* amorphous Ga2O3, Ga atom (neighbours O at 1.83, 1.85 and 1.93 Å; nearest metal Ga at 3.07 Å; 1.91 Å from the defect) with the most spin in its sphere at an O vacancy (charge +1; the missing O was bonded to 3 Ga; nearest metals Ga at 1.9 Å, Ga at 2.3 Å, Ga at 2.5 Å, Ga at 2.7 Å and Ga at 2.9 Å): HSE06 on r2SCAN geometries (remark: not checked against measurements; a learned potential made the glass; the structure isn't a minimum in HSE06; this method's Ga and In couplings were 30 to 70% too small in two measured radicals; the isotropic part lacks core polarization; this form is never the stable one in HSE06) isotropic hyperfine parameter for ⁶⁹Ga 2915 MHz, smallest-magnitude principal value of the ⁶⁹Ga hyperfine tensor 2844 MHz, ⁶⁹Ga hyperfine tensor eigenvalue of second-largest magnitude 2845 MHz, principal ⁶⁹Ga HFCC (largest in magnitude) 3056 MHz